Within r2SCAN meta-GGA, AlGa3Ge4O14 (#1) is found to have a mean electron effective mass of 0.33 electron masses.